quartz (SiO2) [P3221], lithium–zirconium complex (Li_i–Zr_Si), charge +1, atom: Zr with 4 O at 1.91 to 1.99 Å, part of the defect / r2SCAN ΔSCF (remark: such values missed their lab check, which had only other elements) / Zr 3d BE shift referenced to the zirconium-on-silicon defect with charge 0: 1.28 eV / initial-state contribution to the Zr 3d core-level shift relative to substitutional Zr on the Si site in charge state 0: 1.32 eV / final-state contribution to the Zr 3d core-level shift relative to Zr on the Si site in charge state 0: -0.04 eV
amorphous InGaZnO4 with 6.9 OH per nm², surface In atom (bonded to 4 O, and to Cl of the adsorbate; 1.4 Å below the adsorbate-free surface's top heavy atom) beside intact adsorbed InCl3, coverage 0.86 per nm² / PBEsol ΔSCF on r2SCAN+rVV10 geometries (remark: its lab check passed, but had no case like this; one small patch, and a learned potential made the glass; the surface is metastable, as it has a lower form; partly dissociated, with a bond stretched by over 18%; its calibration, in a metal, may not carry over; a bond of the surface opens) / In 3d5/2 XPS peak position on a binding-energy scale zeroed at the adsorbate-free surface's vacuum level and calibrated with one measured line: 449.57 eV
OH-terminated m-HfO2(-111) (terminal OH: 2.3 nm⁻², bridging OH: 2.3 nm⁻²), O atom (bonded to Mo, and to Hf of the surface) of intact adsorbed MoO2Cl2, θ = 0.76 nm⁻² / PBEsol ΔSCF on r2SCAN+rVV10 geometries (remark: not checked against measurements) / O 1s CLS vs. Mo-bonded O in gas-phase MoO2Cl2: -2.47 eV
H2 adsorbed on Ru(10-15) precovered with 11.8 O per nm², 1.35 nm² cell / rev-vdW-DF2 (remark: this method missed its lab check on clean surfaces; the search may have missed a lower arrangement of the layer) / adsorption energy E_ads (negative = bound): -0.34 eV